Formula & Case & Functional & Remark & Result \\
\hline
amorphous In-Ga-Zn-O (In:Ga:Zn = 2:1:2) & Ga atom (bonded to 5 O; 3.61 Å from the defect) at an O vacancy (charge +2; the missing O was bonded to 2 In and 1 Zn; nearest metals In at 2.1 Å, In at 2.4 Å, Zn at 2.7 Å, Ga at 3.1 Å and Zn at 3.4 Å) & HSE06 on r2SCAN geometries & such values missed their lab check; a learned potential made the glass & ⁷¹Ga quadrupole coupling constant (C_Q) -17.3 MHz \\
amorphous InGaZnO4 (cooled at 270 K/ps) & Ga atom (bonded to 4 O; 3.84 Å from the defect) at interstitial H (charge -1; as a hydroxyl; nearest metals Zn at 2.5 Å, In at 2.7 Å, Ga at 2.9 Å, In at 3.0 Å and In at 3.0 Å) & DFT-r2SCAN & such values missed their lab check; a learned potential made the glass; it may ionize in a larger cell; metals trap two of the electrons, and in HSE06 such forms are almost never as stable as charge +1 & ⁷¹Ga quadrupole coupling constant (C_Q) 14.7 MHz; asymmetry ηQ of the quadrupole coupling tensor 0.06 \\
amorphous In-Ga-Zn-O (In:Ga:Zn = 1:1:4) & Ga atom (bonded to 4 O at 1.79 to 1.86 Å), no defects, quench #4 & HSE06 on r2SCAN geometries & such values missed their lab check; a learned potential made the glass & ⁷¹Ga quadrupole coupling constant (C_Q) 13.8 MHz \\
amorphous Ga-Zn oxide (Ga:Zn = 2:1) & Ga atom (bonded to 5 O; 3.58 Å from the defect) at interstitial H (charge -1; as H on metal; nearest metals Ga at 1.6 Å, Ga at 1.9 Å, Ga at 2.6 Å, Zn at 2.7 Å and Zn at 3.2 Å) & LAK on r2SCAN geometries & such values missed their lab check; a learned potential made the glass; usually not the lowest form at this charge & ⁷¹Ga quadrupole coupling constant (C_Q) 15.9 MHz \\